{"compound": "Ce-alloyed SrZrO3 perovskite with 1 Ce on the Zr sublattice per 8 formula units", "system": "P-1, stress-free, axes apc ≤ bpc ≤ cpc", "method": "r2SCAN+rVV10", "remark": "this method missed its lab check", "soft-mode frequency (E ∥ a) [cm⁻¹]": 114, "soft-mode frequency (E ∥ b) [cm⁻¹]": 152, "polar soft-mode frequency ωSM along c [cm⁻¹]": 149, "soft-mode dielectric strength normalised to the sum over all polar phonons (E ∥ a)": 0.13, "ratio of the soft-mode dielectric strength to the ionic permittivity along b": 0.11, "c-axis soft-mode contribution normalized to the c-axis ionic dielectric constant": 0.15}
{"compound": "rutile TiO2 with 2 Y for Ti and 2 F for O in 8 formula units", "system": "lowest arrangement found, stress-free, space group P1, the ideal rutile cell's axes a ≤ b", "method": "DFT (LDA)", "remark": "the same calculation in r2SCAN+rVV10 missed its lab check; the rutile cell is partly reconstructed; undoped rutile TiO2 comes out much too soft", "soft-mode frequency (E ∥ a) [cm⁻¹]": 242, "ratio of the soft-mode dielectric strength to the ionic permittivity along b": 0.18}
{"compound": "CaTiO3 (perovskite, 8 f.u. cell, 1 Na in place of Ca, 1 F in place of O)", "system": "most stable configuration found, stress-free, Pm symmetry, pseudocubic setting (a ≤ b ≤ c)", "method": "DFT-PBEsol", "remark": "the same calculation in r2SCAN+rVV10 missed its lab check; the perovskite cell's tilts and polarity may come from its cation order; the cell is polar, so this may be a frozen ferroelectric's response", "soft-mode frequency (E ∥ a) [cm⁻¹]": 79, "soft-mode frequency (E ∥ b) [cm⁻¹]": 49, "polar soft-mode frequency ωSM along c [cm⁻¹]": 133, "soft-mode dielectric strength normalised to the sum over all polar phonons (E ∥ a)": 0.71, "ratio of the soft-mode dielectric strength to the ionic permittivity along b": 0.17, "c-axis soft-mode contribution normalized to the c-axis ionic dielectric constant": 0.20}
{"compound": "perovskite CaTiO3 with 1 Zn and 2 Ta both substituting for Ti per 8 formula units", "system": "stress-free P1 cell, most stable ordering found, pseudocubic frame with a ≤ b ≤ c", "method": "DFT (LDA)", "remark": "the same calculation in r2SCAN+rVV10 missed its lab check; the cell is polar, so this may be a frozen ferroelectric's response", "soft-mode frequency (E ∥ a) [cm⁻¹]": 60, "soft-mode frequency (E ∥ b) [cm⁻¹]": 60, "polar soft-mode frequency ωSM along c [cm⁻¹]": 178, "soft-mode dielectric strength normalised to the sum over all polar phonons (E ∥ a)": 0.19, "ratio of the soft-mode dielectric strength to the ionic permittivity along b": 0.43, "c-axis soft-mode contribution normalized to the c-axis ionic dielectric constant": 0.16}
{"compound": "anatase-phase TiO2 with 1 Ti replaced by Zn and 2 O replaced by F in a cell of 16 formula units", "system": "lowest in energy of the arrangements tried, relaxed to σij = 0, P-4m2 space group, indexed on the ideal anatase cell with a ≤ b", "method": "DFT (LDA)", "remark": "the same calculation in r2SCAN+rVV10 missed its lab check", "soft-mode frequency (E ∥ a) [cm⁻¹]": 155, "soft-mode frequency (E ∥ b) [cm⁻¹]": 155, "polar soft-mode frequency ωSM along c [cm⁻¹]": 344, "soft-mode dielectric strength normalised to the sum over all polar phonons (E ∥ a)": 0.10, "ratio of the soft-mode dielectric strength to the ionic permittivity along b": 0.10, "c-axis soft-mode contribution normalized to the c-axis ionic dielectric constant": 0.63}
{"compound": "Ruddlesden-Popper Sr4Ti3O10 with 2 Sr replaced by K and 2 Ti replaced by Ta per 2 formula units", "system": "lowest-energy configuration located, stress-free cell, space-group symmetry C2, ideal RP axes chosen with a ≤ b", "method": "DFT-PBEsol", "remark": "the same calculation in r2SCAN+rVV10 missed its lab check; the Ruddlesden-Popper cell can't hold tilts that may lower it; the cell is polar, so this may be a frozen ferroelectric's response", "soft-mode frequency (E ∥ a) [cm⁻¹]": 38, "soft-mode frequency (E ∥ b) [cm⁻¹]": 38, "polar soft-mode frequency ωSM along c [cm⁻¹]": 123, "soft-mode dielectric strength normalised to the sum over all polar phonons (E ∥ a)": 0.11, "ratio of the soft-mode dielectric strength to the ionic permittivity along b": 0.13, "c-axis soft-mode contribution normalized to the c-axis ionic dielectric constant": 0.11}
{"compound": "Ba-alloyed SrTiO3 perovskite with 4 Ba on the Sr sublattice per 8 formula units", "system": "one quasi-random cell, (110) film clamped to the lattice of SrRuO3, space group Ama2, pseudocubic axes a ≤ b", "method": "DFT (LDA)", "remark": "the same calculation in r2SCAN+rVV10 missed its lab check; functionals give different space groups; for one orientation of the dopants; the cell is polar, so this may be a frozen ferroelectric's response; r2SCAN+rVV10 missed a lab check of how strain shifts anatase's soft mode; omits the quantum motion that keeps real SrTiO3 non-polar", "soft-mode frequency (E ∥ a) [cm⁻¹]": 95, "soft-mode frequency (E ∥ b) [cm⁻¹]": 95, "polar soft-mode frequency ωSM along c [cm⁻¹]": 86, "soft-mode dielectric strength normalised to the sum over all polar phonons (E ∥ a)": 0.13, "ratio of the soft-mode dielectric strength to the ionic permittivity along b": 0.13, "c-axis soft-mode contribution normalized to the c-axis ionic dielectric constant": 0.71}
{"compound": "layered Ruddlesden-Popper perovskite Ba4Zr3O10", "system": "(001)-oriented film under +2% biaxial strain, space group Cmce (No. 64), ideal RP cell setting with a ≤ b", "method": "DFT-PBEsol", "remark": "the same calculation in r2SCAN+rVV10 missed its lab check; its symmetry isn't settled; r2SCAN+rVV10 missed a lab check of how strain shifts anatase's soft mode", "soft-mode frequency (E ∥ a) [cm⁻¹]": 54, "soft-mode frequency (E ∥ b) [cm⁻¹]": 54, "polar soft-mode frequency ωSM along c [cm⁻¹]": 111, "soft-mode dielectric strength normalised to the sum over all polar phonons (E ∥ a)": 0.62, "ratio of the soft-mode dielectric strength to the ionic permittivity along b": 0.62, "c-axis soft-mode contribution normalized to the c-axis ionic dielectric constant": 0.12}
{"compound": "rutile TiO2 codoped with 1 Dy_Ti and 1 F_O per 16 f.u.", "system": "most stable of the configurations tested, unstressed, monoclinic Cm, axes as in ideal rutile with a ≤ b", "method": "DFT (LDA)", "remark": "the same calculation in r2SCAN+rVV10 missed its lab check; the rutile cell can't hold a distortion that may lower it; the cell is polar, so this may be a frozen ferroelectric's response; undoped rutile TiO2 comes out much too soft", "soft-mode frequency (E ∥ a) [cm⁻¹]": 87, "soft-mode frequency (E ∥ b) [cm⁻¹]": 87, "polar soft-mode frequency ωSM along c [cm⁻¹]": 61, "soft-mode dielectric strength normalised to the sum over all polar phonons (E ∥ a)": 0.15, "ratio of the soft-mode dielectric strength to the ionic permittivity along b": 0.27, "c-axis soft-mode contribution normalized to the c-axis ionic dielectric constant": 0.49}
{"compound": "Hf-alloyed BaZrO3 perovskite with 4 Hf on the Zr sublattice per 8 formula units", "system": "stress-free crystal modeled by one SQS with P42/mmc symmetry, pseudocubic lattice constants a ≤ b ≤ c", "method": "r2SCAN+rVV10", "remark": "this method missed its lab check", "soft-mode frequency (E ∥ a) [cm⁻¹]": 111, "soft-mode frequency (E ∥ b) [cm⁻¹]": 111, "polar soft-mode frequency ωSM along c [cm⁻¹]": 114, "soft-mode dielectric strength normalised to the sum over all polar phonons (E ∥ a)": 0.28, "ratio of the soft-mode dielectric strength to the ionic permittivity along b": 0.28, "c-axis soft-mode contribution normalized to the c-axis ionic dielectric constant": 0.36}
{"compound": "Sn-alloyed SrHfO3 perovskite with 2 Sn on the Hf sublattice per 8 formula units", "system": "stress-free crystal modeled by one SQS with P21/m symmetry, pseudocubic lattice constants a ≤ b ≤ c", "method": "DFT (LDA)", "remark": "the same calculation in r2SCAN+rVV10 missed its lab check", "soft-mode frequency (E ∥ a) [cm⁻¹]": 137, "soft-mode frequency (E ∥ b) [cm⁻¹]": 142, "polar soft-mode frequency ωSM along c [cm⁻¹]": 207, "soft-mode dielectric strength normalised to the sum over all polar phonons (E ∥ a)": 0.23, "ratio of the soft-mode dielectric strength to the ionic permittivity along b": 0.13, "c-axis soft-mode contribution normalized to the c-axis ionic dielectric constant": 0.18}
{"compound": "BaTiO3 (perovskite, 8 f.u. cell, 1 Mg in place of Ti, 2 La in place of Ba)", "system": "lowest-energy configuration found, zero stress, space group Cm, pseudocubic axes with a ≤ b ≤ c", "method": "DFT-PBEsol", "remark": "the same calculation in r2SCAN+rVV10 missed its lab check; functionals disagree on whether it's polar; the cell is polar, so this may be a frozen ferroelectric's response", "soft-mode frequency (E ∥ a) [cm⁻¹]": 51, "soft-mode frequency (E ∥ b) [cm⁻¹]": 144, "polar soft-mode frequency ωSM along c [cm⁻¹]": 144, "soft-mode dielectric strength normalised to the sum over all polar phonons (E ∥ a)": 0.80, "ratio of the soft-mode dielectric strength to the ionic permittivity along b": 0.18, "c-axis soft-mode contribution normalized to the c-axis ionic dielectric constant": 0.18}